Simulation summary

According to RPBE ΔSCF on r²SCAN+rVV10 geometries, a surface Ni atom (bonded to 4 Si, and to F of the adsorbate; 0.1 Å above the adsorbate-free surface's top heavy atom) beside intact adsorbed WF6 on clean NiSi(010) surface (indexed in Pnma with b as the shortest axis) (coverage 0.89 per nm²) (remark: its lab check passed, but had no case like this; the thin slab distorts; the surface is metastable, as it has a lower form; partly dissociated, with a bond stretched by over 18%; at best metastable, as a reacted form is lower) has a Ni 2p3/2 binding energy shift relative to the substrate peak of -1.01 eV.